Computed values

crystal  space group  experiment  method  remark  result
EuRu2As2  I4/mmm  -  r2SCAN  -  principal EFG component Vzz at the Eu site -9.57 ×10²¹ V/m²; asymmetry parameter of the electric field gradient at Eu 0.00; size of the Eu NMR quadrupolar coupling CQ 209 MHz; highest-frequency Eu NQR line 62.7 MHz; principal EFG component Vzz at the Ru site 2.53 ×10²¹ V/m²; asymmetry parameter of the electric field gradient at Ru 0.00
La3Mg3Pt2Au  P-62m  -  r2SCAN  metallic, and in good metals electrons carry most of the heat  bulk/shear modulus ratio 2.78; speed of longitudinal sound waves 3.59 km/s; transverse sound velocity 1.77 km/s; mean sound velocity vm 1.99 km/s; θD 205 K; theoretical minimum κL 0.48 W/(m·K)
ZrCuGe2  P4/nmm  -  r2SCAN  -  average Bader volume per Zr atom 14.3 Å3; average Bader volume per Cu atom 12.9 Å3; average Bader volume per Ge atom 19.4 Å3
Fr3PaF8  I4/mmm  -  r²SCAN + spin-orbit coupling  -  r²SCAN bandgap including SOC 4.76 eV
BaSrMgS3  Pnma  -  r²SCAN+rVV10  -  ΔE(VB1–VB2) 0.05 eV
vanadium trioxide  P-1  V2O3 (corundum, R-3c): formation enthalpy = -1229 kJ/mol  r²SCAN+U  -  formation energy per atom -2.45 eV per atom
Na2BaSnTe4  I-42m  -  r²SCAN + spin-orbit coupling  -  SOC-induced valence-band spin splitting 3 meV; linear-in-k valence-band spin-splitting parameter 0.13 eV Å; conduction-band spin splitting Δc 0.00 meV; conduction-band spin-splitting coefficient α 0.05 eV Å
MgIr3  Cmmm  -  r2SCAN  -  D(EF) 0.76 per eV per atom